With r²SCAN, we obtain for Sn2CSi5 (P-42m) a volume of 20 A^3/atom.